DFT results

Cl-covered GaN(0001), θ = 0.75 per top Ga atom, one impact of a neutral 25 eV Ar atom, incident along the surface normal, aim point 0.1 Å from the topmost Ga, trajectory 1.78 Å from one Cl (1.8 Å above the top) and 1.85 Å from another Cl (1.8 Å above the top), T = 0 K; r2SCAN molecular dynamics (remark: the total energy wasn't well conserved; one trajectory, not a mean); max. recoil energy (target N atoms): 0.78 eV; max. recoil energy (target Ga atoms): 6.70 eV; max. recoil energy (target Cl atoms): 3.09 eV